- monoclinic HfO2 (P21/c), C on O's site next to interstitial H, charge -1, on the O site with 4 Hf at 2.14 to 2.25 Å, atom: O with 4 Hf at 2.12 to 2.33 Å and 1 C at 2.65 Å, 2.6 Å from the defect: r²SCAN O Bader charge q (ground state) -1.35 e, shift in the QTAIM atomic charge of O from its value in the defect-free crystal 0.00 e
- wurtzite ZnO (P63mc), Bi on Zn's site, charge +1: r²SCAN avg. Bader charge (4 O sites, 2.2 Å from defect center) -1.25 e, O Bader charge (one atom, 3.1 Å from the defect center) -1.29 e, avg. Bader charge (10 Zn sites, 3.3 Å from defect center) 1.27 e